Calculated properties

Task: estimate the PBEsol result for a sheet of Ge2SiH (with F for the outermost H).
Answer: electron affinity 6.3 eV